Computed values

We ran HSE06@PBE on AuCl (#141) (under biaxial strain of +1.5% in the (001) plane) and found that its calculated minimum vertical band gap is 2.511 eV.
When In6PSb5 (#21) (under an applied pressure of 1 GPa) is calculated with HSE06 hybrid DFT, the calculated minimum vertical band gap is 0.464 eV.
We ran DD-r²SCANH on RbNa2BN2 (#139) and found that its calculated minimum vertical band gap is 5.021 eV.
We ran N12-SX on Hf2SnSe6 (#164) (under biaxial strain of +0.5% in the (0001) plane) and found that its calculated minimum vertical band gap is 1.835 eV.
We ran r²SCAN+D4 on HgO (P3221) (+2.4% uniaxial strain along [0001], other dimensions held) and found that its calculated minimum vertical band gap is 1.870 eV.
When ordered Sn0.5Ge2.5N4 (#216) (under biaxial strain of -1.6% in the (001) plane) is calculated with r²SCAN+SOC, the calculated minimum vertical band gap is 2.369 eV.
When Al3NP2 (P63mc) (at 5 GPa) is calculated with rMGGAC, the calculated minimum vertical band gap is 1.071 eV.
When GaAl2PAs2 (#156) (under biaxial strain of +2.4% in the (0001) plane) is calculated with PBEsol+D3, the calculated minimum vertical band gap is 1.047 eV.
We ran HSE06 hybrid DFT on Ba2MgB2O6 (#166) and found that its calculated minimum vertical band gap is 6.610 eV.
We ran DSH on LiAsCO (Cmcm) and found that its calculated minimum vertical band gap is 3.954 eV.
We ran HSE03 on CsYSe2 (#166) and found that its calculated minimum vertical band gap is 3.233 eV.
We ran evGW@r²SCAN on TiRhAs (#216) (+2% strain along [111], no Poisson relaxation) and found that its calculated minimum vertical band gap is 1.745 eV.
We ran M05 on GaAlB2N4 (#6) and found that its calculated minimum vertical band gap is 6.557 eV.
When LaAgSeS (#156) is calculated with HSE06 hybrid DFT, the calculated minimum vertical band gap is 2.796 eV.
We ran HSE06 hybrid DFT on Mg3HgSe4 (Cmmm) (on the lattice of Mg3HgS4) and found that its calculated minimum vertical band gap is 0.421 eV.
When LiVOsGe (F-43m) (on the lattice of LiVOsSi) is calculated with DFT (PBEsol) (remark: doubtful: the gap is so narrow that the bands may be crossed or inverted), the calculated minimum vertical band gap is 0.925 eV.